DFT results

Q: What does r2SCAN+rVV10 give for hexagonal Ti(0001)/rhombohedral GeTe(11-20) (remark: this method failed a lab check: work of separation)?
A: The work of separation is 2.72 J/m².

Q: What does r2SCAN+rVV10 give for the SiC(10−10) (4H type)–Au(111) interface (remark: this method failed its lab check)?
A: The work of separation is 2.45 J/m², the work of adhesion (at most twice the metal's surface energy) is 2.45 J/m² and the contact angle is 0 degrees.
Experimentally, Au on SiC has a work of adhesion of 0.26 J/m² (1423 K, liquid metal).